1. infinite-layer CaCuO₂, W dopant on a Ca site, 1/8 substitution: r2SCAN unit-cell parameter a 3.861 Å, c-axis length 3.101 Å, mean dopant–neighbour distance over the 8 closest atoms 2.154 Å, relative change in mean atomic volume -0.566 %
2. rhombohedral In₅N₄P (space group R3m): LDA average DOS within approximately ±0.2 eV of the Fermi level 0.059 states/eV per atom
3. rhombohedral AlZn₃(11-20) (space group R-3m), film thickness 7.0 Å: r2SCAN mean nearest-neighbor separation 2.604 Å, z_max − z_min of the slab's atomic positions 5.549 Å, shortest interatomic distance d_min 2.546 Å
4. hexagonal Ge₃Y₅ (space group P6₃/mcm): r2SCAN+D3(BJ) average DOS within approximately ±0.4 eV of the Fermi level 0.518 states/eV per atom
5. tetragonal CdSeTe₂Zn₂ (space group I-4m2), neutral Zn vacancy, pure-element reservoirs, 30-atom supercell: PET-OMat-S (machine-learned potential) ΔEf 2.2 eV
6. Mg2STe (space group R3m), neutral S vacancy, 64-atom cell, from the pure elements: r2SCAN+D3(BJ) ΔEf 5.0 eV
7. orthorhombic ordered Sc₀.₅Al₀.₅N (space group Pmc2₁), neutral interstitial Al, pure-element reservoirs, 32-atom supercell: LDA (remark: doubtful: it includes the strain energy of another functional's geometry) ΔEf 3.5 eV
8. alpha-K₃NiO₂: AM05 theoretical energy gap between occupied and unoccupied states 0.000 eV
9. hexagonal BFe₆GeSi (space group P-6): r2SCAN cell volume per atom 11 Å³/atom
10. tetragonal CNNbTi (space group P4mm), neutral Ti vacancy (next to 5 C and 1 N), supercell size: 32 atoms: OFR2 average DOS within approximately ±0.4 eV of the Fermi level 0.353 states/eV per atom
11. MgTl2SiTe4 (space group I-42m): LDA (remark: doubtful: the gap is so narrow that the bands may be inverted) electron effective mass m* 0.27 mₑ
12. HfAuN (space group I4/mmm): HSE06 theoretical energy band gap 0.0 eV
13. cubic LaRhSi(001) (space group P2₁3), film thickness 12.7 Å: PBEsol surface formation energy 1.5 J/m²
14. L12 FePt3 (space group Pm-3m), Zr substituting for Fe, 1 in 8: r2SCAN (remark: not the ground state) average DOS within approximately ±0.4 eV of the Fermi level 0.724 states/eV per atom, near-EF spin polarization -28.94 %, net μ_spin per cell 34.76 Bohr magnetons, maximum spin magnetic moment on a single atom 3.641 Bohr magnetons
15. Ru2TaNbC3 (space group P-1): LDA (remark: doubtful: it includes the strain energy of another functional's geometry) formation energy from the elements -0.2 eV atom⁻¹
16. In7GaSe7S (space group Pm), neutral In vacancy (site 5 of 7), 32-atom cell: PBEsol+D3(BJ) theoretical largest energy gap near the Fermi level 0.434 eV, theoretical energy gap between occupied and unoccupied states 0.000 eV
17. triclinic AlGa₂PSb₂ (space group P1): HSE12s theoretical largest energy gap near the Fermi level 0.932 eV, theoretical energy gap between occupied and unoccupied states 0.932 eV
18. monoclinic PbSSnTe(010) (space group P2₁/m), film thickness 6.5 Å: LAK EA 3.9 eV
19. orthorhombic NbRb₃S₂Te₂ (space group Fmm2): HISS (remark: doubtful) hole effective mass mh* harmonically averaged over directions 0.989 mₑ
20. tetragonal Cu₂SiTe₄ (space group P-42m), Ag dopant on a Cu site, 1/8 substitution: HSE12 average DOS within approximately ±0.4 eV of the Fermi level 0.523 states/eV per atom
21. tetragonal Ag₂GeMgS₄ (space group I-4): PET-OMat-S (machine-learned potential) cell volume per atom 23 Å³/atom
22. monoclinic Ag₅Al (space group Cm), Si dopant on an Al site, 1/6 substitution: r2SCAN average DOS within approximately ±0.4 eV of the Fermi level 0.252 states/eV per atom
23. tetragonal Al₄GaPt (space group I4₁/amd): PBEsol (remark: without LO-TO splitting) highest phonon wavenumber at q = 0 (without LO–TO splitting) 371 cm⁻¹
24. 1T-TiTe2 (space group P-3m1): r2SCAN+D3(BJ) unit-cell parameter a 3.787 Å, c-axis length 6.519 Å, ρ 6.215 g cm⁻³, mean nearest-neighbor separation 2.762 Å, average distance d_avg from Ti to the 6 nearest atoms 2.762 Å [lab value: a = 3.76 Å (hexagonal), density = 6.28 g/cm³]